| crystal | symmetry | method | heat of formation [eV atom⁻¹] |
|---|---|---|---|
| KNaAl2Te4 | I-4 | r²SCAN+rVV10 | -0.84 |
| CaLu2C6 | C2/m, #12 | r²SCAN | -0.25 |
| CaB2 | P6/mmm | r²SCAN | -0.21 |
| Rb4MgZnO4 | I222, #23 | r²SCAN | -1.63 |
| KYbAu2Sb2 | P-3m1, #164 | r²SCAN+rVV10 | -0.73 |
| Rb5Na7Lu4F24 | P21 | r²SCAN | -3.54 |
| RbCu4TeS2 | P4/mmm, #123 | r²SCAN | -0.49 |
| TaNbS4 | P-3m1, #164 | r²SCAN+rVV10 | -1.19 |